Simulation summary

trigonal Mg2In2Se4S (space group P-3m1, no. 164) was studied in r²SCAN+rVV10, where its band centre from the valence band top (filled shells, S 3p) equals -2.03 eV. tetragonal KGe2Cl5 (space group I4/mcm, no. 140) was studied in r²SCAN+rVV10, where its band centre from the valence band top (filled shells, Cl 3p) equals -2.16 eV. Within r²SCAN+rVV10, tetragonal Rb4US5 (space group I4, no. 79) is found to have a band centre from the valence band top (filled shells, S 3p) of -1.34 eV. Within r²SCAN+rVV10, tetragonal BaCaSnBr6 (space group P42nm, no. 102) is found to have a band centre from the valence band top (filled shells, Br 4p) of -1.88 eV. Within r²SCAN+rVV10, monoclinic SrAgBiTe3 (space group P21/m, no. 11) is found to have a band centre from the valence band top (filled shells, Te 5s) of -10.77 eV, an electrons per atom (filled shells, Te 5p) of 4.8 and a band centre from the valence band top (filled shells, Te 5p) of -2.25 eV. FeIn2TeSe3 (space group P1) was studied in r²SCAN+rVV10, where its band centre from the valence band top (filled shells, Te 5s) equals -11.20 eV, its electrons per atom (filled shells, Te 5p) equals 4.4, its band centre from the valence band top (filled shells, Te 5p) equals -2.61 eV, its electrons per atom (filled shells, Se 4p) equals 4.6 and its band centre from the valence band top (filled shells, Se 4p) equals -3.11 eV. Ba3Ga2Te6 (space group C2/c) was studied in r²SCAN+rVV10, where its band centre from the valence band top (filled shells, Te 5s) equals -10.40 eV, its electrons per atom (filled shells, Te 5p) equals 4.8 and its band centre from the valence band top (filled shells, Te 5p) equals -1.76 eV. tetragonal zinc indium telluride (ZnIn2Te4) (space group P-42m, no. 111) was studied in r²SCAN+rVV10, where its band centre from the valence band top (filled shells, Te 5s) equals -10.75 eV, its electrons per atom (filled shells, Te 5p) equals 4.5 and its band centre from the valence band top (filled shells, Te 5p) equals -2.15 eV. RbSr2SbCl8 (space group P2/m) was studied in r²SCAN+rVV10, where its band centre from the valence band top (filled shells, Cl 3p) equals -1.93 eV. Within r²SCAN+U+rVV10, tetragonal LiTlMnBr4 (space group I-4, no. 82) is found to have a band centre from the valence band top (filled shells, Br 4p) of -1.93 eV. CaInVCl6 (space group P312) was studied in r²SCAN+U+rVV10, where its band centre from the valence band top (filled shells, Cl 3p) equals -3.09 eV. rhombohedral BiSbSeBr (space group R-3m, no. 166) was studied in r²SCAN+rVV10, where its band centre from the valence band top (filled shells, Sb 5p) equals -2.18 eV, its electrons per atom (filled shells, Se 4p) equals 4.5, its band centre from the valence band top (filled shells, Se 4p) equals -3.23 eV, its electrons per atom (filled shells, Br 4p) equals 5.4 and its band centre from the valence band top (filled shells, Br 4p) equals -3.62 eV. Within r²SCAN+rVV10, trigonal RbAgCeCl6 (space group P-31c, no. 163) is found to have a band centre from the valence band top (filled shells, Ce 4f) of -1.66 eV, an electrons per atom (filled shells, Cl 3p) of 5.4 and a band centre from the valence band top (filled shells, Cl 3p) of -2.27 eV. Within r²SCAN+rVV10, K2YbMgAs2 (space group P-4m2) is found to have a band centre from the valence band top (filled shells, As 4s) of -10.90 eV, an electrons per atom (filled shells, As 4p) of 4.4 and a band centre from the valence band top (filled shells, As 4p) of -2.75 eV. monoclinic K2CaSn2S4 (space group C2/m, no. 12) was studied in r²SCAN+rVV10, where its band centre from the valence band top (filled shells, S 3p) equals -2.63 eV. trigonal Cs3Li2UBr9 (space group P-3m1, no. 164) was studied in r²SCAN+U, where its band centre from the valence band top (filled shells, Br 4p) equals -1.62 eV.